Within r2SCAN, NbVPd4 in Pmmm is found to have a resistivity times mean free path along worst axis of 22.8 ×10⁻¹⁶ Ω m².

orthorhombic YPtZn4 in Cmcm was studied in r2SCAN, where its resistivity times mean free path along worst axis equals 18.7 ×10⁻¹⁶ Ω m².

hexagonal Nb in P63/mmc was studied in r2SCAN, where its resistivity times mean free path along worst axis equals 21.6 ×10⁻¹⁶ Ω m².

Sc4PdZn3 in P4/mmm was studied in r2SCAN, where its resistivity times mean free path along worst axis equals 14.6 ×10⁻¹⁶ Ω m².

Within r2SCAN, tetragonal Ba2Pt3AuIn4 in P-4m2 is found to have a resistivity times mean free path along worst axis of 34.3 ×10⁻¹⁶ Ω m².

Within r2SCAN, β-YAl3 in R-3m is found to have a resistivity times mean free path along worst axis of 19.9 ×10⁻¹⁶ Ω m².

Within r2SCAN, hexagonal ScHf3Zr3 in P63/m is found to have a resistivity times mean free path along worst axis of 24.4 ×10⁻¹⁶ Ω m².

orthorhombic MgAu3 in Cmcm was studied in r2SCAN, where its resistivity times mean free path along worst axis equals 18.9 ×10⁻¹⁶ Ω m².

tetragonal HfCuIn2 in P4/mmm was studied in r2SCAN, where its resistivity times mean free path along worst axis equals 17.1 ×10⁻¹⁶ Ω m².

Mn3NiAs4 in P2/m was studied in r2SCAN, where its resistivity times mean free path along worst axis equals 13.4 ×10⁻¹⁶ Ω m² and its spin polarisation of current equals 55 %.

triclinic ZnAs in P-1 was studied in r2SCAN, where its resistivity times mean free path along worst axis equals 617 ×10⁻¹⁶ Ω m².

tetragonal La5Ag in P4/mmm was studied in r2SCAN, where its resistivity times mean free path along worst axis equals 28.2 ×10⁻¹⁶ Ω m².

Within r2SCAN, CoSbSe in Pmn21 is found to have a resistivity times mean free path along worst axis of 161 ×10⁻¹⁶ Ω m².

tetragonal YPd3 in I4/mmm was studied in r2SCAN, where its resistivity times mean free path along worst axis equals 21.4 ×10⁻¹⁶ Ω m².

orthorhombic LaCuGa2 in Cmmm was studied in r2SCAN, where its resistivity times mean free path along worst axis equals 20.8 ×10⁻¹⁶ Ω m².

Within r2SCAN, Ca2Pd2Ga in Immm is found to have a resistivity times mean free path along worst axis of 34.4 ×10⁻¹⁶ Ω m².

Ba3SrPt3 in R-3 was studied in r2SCAN, where its resistivity times mean free path along worst axis equals 73.0 ×10⁻¹⁶ Ω m² and its spin polarisation of current equals 15 %.

Within r2SCAN, Sr2La3Sn4 in P21/c is found to have a resistivity times mean free path along worst axis of 202 ×10⁻¹⁶ Ω m² and a spin polarisation of current of 78 %.

tetragonal Ba2RuRhSi2 in P-4m2 was studied in r2SCAN+rVV10, where its resistivity times mean free path along worst axis equals 35.6 ×10⁻¹⁶ Ω m² and its spin polarisation of current equals 57 %.

monoclinic HfZrTiNiPd3As4 in Pm was studied in r2SCAN, where its resistivity times mean free path along worst axis equals 343 ×10⁻¹⁶ Ω m².

rhombohedral LaGaN in R-3m was studied in r2SCAN, where its resistivity times mean free path along worst axis equals 520 ×10⁻¹⁶ Ω m².

Within r2SCAN, monoclinic CaGaAl in C2/m is found to have a resistivity times mean free path along worst axis of 41.5 ×10⁻¹⁶ Ω m².

Within r2SCAN+rVV10, BaMgPd in Cmcm is found to have a resistivity times mean free path along worst axis of 33.2 ×10⁻¹⁶ Ω m².

tetragonal La5Cu2Zn in I4/mcm was studied in r2SCAN, where its resistivity times mean free path along worst axis equals 25.5 ×10⁻¹⁶ Ω m² and its spin polarisation of current equals -10 %.

orthorhombic Hf3Ti4As4 in Immm was studied in r2SCAN, where its resistivity times mean free path along worst axis equals 25.5 ×10⁻¹⁶ Ω m².

orthorhombic TaRuSi in Ima2 was studied in r2SCAN, where its resistivity times mean free path along worst axis equals 61.2 ×10⁻¹⁶ Ω m².

Within r2SCAN, rhombohedral Pt3GaB in R32 is found to have a resistivity times mean free path along worst axis of 31.4 ×10⁻¹⁶ Ω m².

orthorhombic Ti3Nb3Sn2 in Pmm2 was studied in r2SCAN, where its resistivity times mean free path along worst axis equals 15.5 ×10⁻¹⁶ Ω m² and its spin polarisation of current equals 7 %.

Within r2SCAN, monoclinic Ba2Ga2Al3 in C2/m is found to have a resistivity times mean free path along worst axis of 57.2 ×10⁻¹⁶ Ω m².

Within r2SCAN, tetragonal Y2RuAl4Ge2 in I4/mmm is found to have a resistivity times mean free path along worst axis of 31.4 ×10⁻¹⁶ Ω m².

orthorhombic Y3IrPt2In2Sn in Amm2 was studied in r2SCAN, where its resistivity times mean free path along worst axis equals 24.0 ×10⁻¹⁶ Ω m².

Within r2SCAN, tetragonal Sr2Au4ZnGa3 in P-4m2 is found to have a resistivity times mean free path along worst axis of 21.5 ×10⁻¹⁶ Ω m².